Formula	Space group	Method	Remark	Result
Ba2LuAsO6	Fm-3m	HSE06	doubtful	hole mass (harmonic mean over directions) 1.468 m_e
MgCdCa2O4	R3m	r²SCAN	-	hole mass (harmonic mean over directions) 1.178 m_e
In5Cl2Br3	C2/m	BEEF-vdW	doubtful	hole mass (harmonic mean over directions) 0.413 m_e
ordered Sr0.5Ca0.5Te3	P-4	r2SCAN+SOC	-	hole mass (harmonic mean over directions) 0.860 m_e
AsP7S12	P1	r2SCAN+D3(BJ)-ATM	-	hole mass (harmonic mean over directions) 1.473 m_e; energy of mixing from As2S3 and P2S3 in the P21/c structure -0.747 meV/atom
HfSnPtSeS5	P1	r2SCAN+rVV10	doubtful	hole mass (harmonic mean over directions) 1.163 m_e
Mg2Zn3S4Se	I-4m2	r2SCAN+D4	-	hole mass (harmonic mean over directions) 0.535 m_e
thionyl dichloride	P2_1/m	r2SCAN+D3(BJ)-ATM	-	hole mass (harmonic mean over directions) 2.962 m_e
Ca2Ge2TeSe3	Pm	GLLB-SC	-	hole mass (harmonic mean over directions) 0.774 m_e
Cd4ZnTe5	I-4m2	AM05	-	hole mass (harmonic mean over directions) 0.168 m_e
Mg2HgZn3Te6	P3m1	r²SCAN	-	hole mass (harmonic mean over directions) 0.282 m_e
ZnAlSbTe	R3m	TASK	-	hole mass (harmonic mean over directions) 0.245 m_e